t-ZrO2:Pb (P42/nmc) with 9.38% Pb on the cation sublattice and 4.69% charge-compensating V_O on the O sublattice, cell and ions relaxed to zero stress, single Zr29Pb3O61 SQS cell | HSE06 on r2SCAN+rVV10 geometries (remark: not checked against measurements; the tetragonal cell is distorted, and is tetragonal only on average) | calculated E_gap (counting any defect levels): 4.2 eV
tetragonal (P42/nmc) HfO2 with Er on 18.8% of the cation sites and compensating vacancies on 4.69% of the O sites, stress-free, one quasi-random Hf26Er6O61 cell | HSE06 on r2SCAN+rVV10 geometries (remark: not checked against measurements; the tetragonal cell is distorted, and is tetragonal only on average; nearer to cubic than to tetragonal; 4f levels left out) | calculated E_gap (counting any defect levels): 5.9 eV
ZrO2 with the monoclinic P21/c structure and dual cation substitution by Y (6.25%) and Ta (6.25%), cell and ions relaxed to zero stress, single Zr28Y2Ta2O64 SQS cell | DFT-HSE06 (remark: not checked against measurements) | calculated E_gap (counting any defect levels): 5.2 eV
monoclinic (P21/c) HfO2 with Ce on 6.25% of the cation sites, clamped to the polar phase's (001) plane at -1% biaxial strain, in its own lowest orientation, one quasi-random Hf30Ce2O64 cell | HSE06 on r2SCAN+rVV10 geometries (remark: not checked against measurements) | calculated E_gap (counting any defect levels): 4.2 eV
V,N-codoped monoclinic HfO2 (P21/c) with V on 6.25% of cation sites and N on 3.12% of anion sites, cell and ions relaxed to zero stress, single Hf30V2O62N2 SQS cell | HSE06 on r2SCAN+rVV10 geometries (remark: not checked against measurements) | calculated E_gap (counting any defect levels): 3.9 eV
polar orthorhombic (Pca21) Hf0.5Zr0.5O2 with Al on 3.12% of the cation sites and F on 1.56% of the anion sites, zero stress, one Zr16Hf15AlO63F SQS supercell, coherent switching path through the t-phase | HSE06 on r2SCAN+rVV10 geometries | calculated E_gap (at the transition state): 5.9 eV
HfO2 with the monoclinic P21/c structure and dual cation substitution by La (6.25%) and Ta (6.25%), film constrained in plane to the (001) net of the polar phase, biaxially strained by 0%, own lowest-energy orientation, alloy modeled by one Hf28La2Ta2O64 SQS | r2SCAN+rVV10 (remark: not checked against measurements) | calculated E_gap (counting any defect levels): 4.1 eV
polar orthorhombic Hf0.5Zr0.5O2 (space group 29) with cation-site La at 12.5% and compensating O vacancies on 3.12% of the O sublattice, cell and ions relaxed to zero stress, single Hf14Zr14La4O62 SQS cell | DFT-PBEsol (remark: not checked against measurements) | calculated E_gap (counting any defect levels): 3.7 eV
monoclinic (P21/c) HfO2 with Ti on 12.5% of the cation sites, clamped to the polar phase's (001) plane at +2% biaxial strain, in its own lowest orientation, one quasi-random Hf28Ti4O64 cell | DFT (LDA) (remark: not checked against measurements) | calculated E_gap (counting any defect levels): 2.9 eV
cation-anion co-doped ZrO2 (Gd on 6.25% of metal sites, F on 3.12% of anion sites) in the antipolar orthorhombic Pbca phase, cell and ions relaxed to zero stress, single Zr30Gd2O62F2 SQS cell | DFT-r2SCAN (remark: not checked against measurements; 4f levels left out) | calculated E_gap (counting any defect levels): 4.3 eV
4-layer stack of H-MoTe2 in AbA BcB CbC BaB stacking, site letters run upward through the stack, cations lowercase and anions uppercase | rev-vdW-DF2 with spin-orbit coupling (remark: not checked against measurements) | calculated E_gap: 0.8 eV
h-BN-like bulk AlN (layers kept flat) with 50 cat.% Sc filling consecutive basal planes one at a time, Al24Sc24N48 supercell, zero stress | DFT-PBEsol (remark: the same calculation in HSE06 missed its lab check) | calculated E_gap (counting any defect levels): 1.8 eV